Cu$_{2}$InO$_{4}$Sc in P$\bar{3}$m1, no. 164 by MACE-MPA-0 (machine-learned potential) (remark: without LO-TO splitting) => top optical phonon 679 cm-1
ordered InP$_{0.25}$As$_{0.75}$ in Pc, no. 7 by PET-MAD-S 1.6 (machine-learned potential) => volume 27.7 Å³/atom
S$_{2}$Se$_{4}$Sn$_{3}$, two-dimensional structure by WC => calculated smallest direct gap 1.330 eV
In2Al8P5Sb5 in Cm, +3% uniaxial strain along [010] by PET-OMAD-S (machine-learned potential) => energy relative to the unstrained cell 4.944 meV/atom, uniaxial stress, positive in tension 2.123 GPa
matlockite-type BrFSr by DFT-PBEsol (remark: without LO-TO splitting) => top optical phonon 288 cm-1
HfO$_{6}$Sc$_{2}$Sr in Imm2, no. 44 by B3LYP => calculated band gap 5.88 eV
double perovskite Ba$_{2}$LuNbO$_{6}$ by DFT-PBE => density 7.075 g/cm³, mean distance to the nearest neighbour 2.225 Å, lattice constant a 8.432 Å, mean distance from the Lu site to its 6 nearest neighbours 2.204 Å
2H-tungsten diselenide, -1.2% isotropic strain within the (0001) plane by PBE+D3(BJ) => static permittivity 13.3; vs measured: unstrained WSe2 (P63/mmc): static permittivity = 16 (in the basal plane)
Cd$_{2}$MgO$_{6}$Zn$_{3}$ in P3m1, no. 156, -1% isotropic strain within the (0001) plane by DFT (LDA) => volume 12.4 Å³/atom
Sr$_{2}$CuO$_{3}$ (distrontium cuprate) in Immm, no. 71, uniaxial strain ∥ [010]: +0.75% by DFT-r2SCAN => density of states within about 0.2 eV of the Fermi level 0.115 states/eV per atom, energy relative to the unstrained cell 0.392 meV/atom, uniaxial stress, positive in tension 1.278 GPa
AsMg$_{2}$RbS in I$\bar{4}$m2, no. 119 by PBE+D3(BJ)+U => volume 29.9 Å³/atom
ordered AlP$_{0.5}$Sb$_{0.5}$ in R3m, no. 160, uniaxial strain ∥ [0001]: -1% by WC => calculated band gap 0.32 eV